DFT results

| Formula | Space group | Case | Theory | Remark | Result |
|---|---|---|---|---|---|
| CoNi | R-3m | (10-11) surface, 8.5 Å film | HSE06 hybrid DFT | - | electronic DOS in a window of about ±0.2 eV centered on the Fermi energy 0.271 states/eV per atom; spin polarisation in the vicinity of the Fermi level -16.69 %; maximum spin magnetic moment on a single atom 2.187 μ_B |
| Hg3 Se1 Te2 | #44 | (010) slab, film thickness 13.6 Å | HSE06 hybrid DFT | - | conduction band minimum below the vacuum level 4.57 eV |
| Pd3 Ru1 Sc4 | #123 | (110) slab, film thickness 11.3 Å | r2SCAN meta-GGA | - | work function φ 3.80 eV |
| Al1 Ru4 Ta2 Ti1 | #123 | (110) slab, film thickness 8.7 Å | HSE06 hybrid DFT | - | electronic DOS in a window of about ±0.2 eV centered on the Fermi energy 0.316 states/eV per atom |
| Fe4 Si2 Tm1 | #136 | - | PBEsol+DMFT | - | maximum long-time d-shell magnetic moment in the paramagnetic phase 0.684 μ_B; largest unscreened (instantaneous) d-shell local moment 1.878 μ_B; quasiparticle mass renormalisation 1.929 |
| Hg4S2SeTe | I-42m | - | HSE06 hybrid DFT | - | calculated energy gap between occupied and unoccupied states 0.000 eV |
| β-zinc oxalate | - | Ag-for-Zn substitution (Ag_Zn), sublattice concentration 1/4 | HSE06+D3(BJ) | doubtful: it includes the strain energy of another functional's geometry | substitution energy E_sub 3.79 eV |
| HfS | I41md | (110) surface, 11.9 Å film | HSEsol | - | calculated smallest direct gap 0.379 eV |
| Al3 La2 Pt4 Sc1 | #115 | - | r2SCAN meta-GGA | - | a-axis lattice constant 4.342 Å; unit cell dimension c 10.73 Å |
| AgZn5Ga4 | R-3m | neutral N interstitial, 40-atom cell, from the pure elements | r2SCAN meta-GGA | - | defect formation energy 0.90 eV |
| Au1 C2 Nb4 Si1 | #187 | - | MACE-MPA-0 (machine-learned potential) | - | softest optical mode frequency at q = 0 (negative if unstable) 62.59 cm^-1 |
| Ag3 Pd1 Sc4 | #123 | - | DFT (PBEsol) | - | mean atomic volume 18.8 Å3/atom |
| K2Pd3Te4 | Fmmm | (001) surface, 13.5 Å film | HSE06 hybrid DFT | - | surface energy per unit area 0.06 J/m² |
| Ge1 Ir1 Mn1 Ti1 | #216 | (110) slab, film thickness 8.4 Å | DFT (PBEsol) | - | surface energy per unit area 2.16 J/m² |
| Pd1 Sr1 Te1 | #187 | (11-20) slab, film thickness 6.9 Å | sX-LDA | doubtful: this k-mesh is coarse for a metal | ionization potential (IP) 4.45 eV |
| AgCuIn2Bi2 | F222 | (110) surface, 7.2 Å film | BEEF-vdW | doubtful: it includes the strain energy of another functional's geometry | surface energy per unit area 0.38 J/m² |
| Ag3 Zr2 | #129 | (100) slab, film thickness 3.5 Å | HSE06 hybrid DFT | - | work function φ 3.74 eV |
| Hf5 Si3 | #193 | Zr-for-Hf substitution (Zr_Hf) (15-fold site), 10% Zr substitution | DFT (PBEsol) | - | electronic DOS in a window of about ±0.4 eV centered on the Fermi energy 0.483 states/eV per atom |
| SrAu2AgZn2 | P-3m1 | (11-20) surface, 8.9 Å film | HSE06 hybrid DFT | - | calculated band gap 0.00 eV |
| Ni1 Sb1 Sn1 | #166 | In-for-Sn substitution (In_Sn), 12.5% In substitution | HSE06 hybrid DFT | - | electronic DOS in a window of about ±0.4 eV centered on the Fermi energy 0.380 states/eV per atom |
| Ni7 Pd1 | #166 | - | r2SCAN meta-GGA | - | total magnetic moment per atom 0.69 μB per atom |
| As4 W5 | - | slab cut parallel to the (110) plane, ≈14 Å thick, As → Bi substitution at the outermost As sites | rev-vdW-DF2 | - | work function φ 4.13 eV |
| Cr6 Ir1 Rh1 | #200 | - | SevenNet-l3i5 (machine-learned potential) | - | excess enthalpy over a mechanical mixture of Pm-3n Cr3Ir and Pm-3n Cr3Rh 1.112 meV/atom |
| Mg3 Pb5 S7 Se1 | #8 | Cl-for-S substitution (Cl_S) (site 7 of 7), sublattice concentration 1/21 | PBEsol+D3 | doubtful: it includes the strain energy of another functional's geometry | substitution energy E_sub -0.41 eV |